Simulation summary

We ran DFT (r2SCAN) on Mg4 Pd1 Rh3 (space group I4/mmm, No. 139) and found that its electronic density of states at the Fermi level N(E_F) is 0.43 per eV per atom. We ran r2SCAN + spin-orbit coupling on C2 Cr2 La2 N1 (space group C2/m, No. 12) and found that its orbital moment μ_L of Cr for spins parallel to [0.72 0 1] is -0.012 μ_B and its orbital moment μ_L of Cr for b-axis magnetisation is -0.022 μ_B. We ran r2SCAN+rVV10 shifted to the HSE06 gap on Br3 Na1 Tl2 (space group Immm, No. 71) and found that its refractive index extrapolated to infinite wavelength is 2.07, its optical dielectric constant is 4.30, its refractive index at 589 nm is 2.17, its double refraction at long wavelengths is 0.077, its Δn at 589 nm is 0.095 and its V_d is 15. We ran DFT (r2SCAN) on Al1 Ga2 Ge1 Sr1 (space group Imm2, No. 44) and found that its electronic density of states at the Fermi level N(E_F) is 0.31 per eV per atom.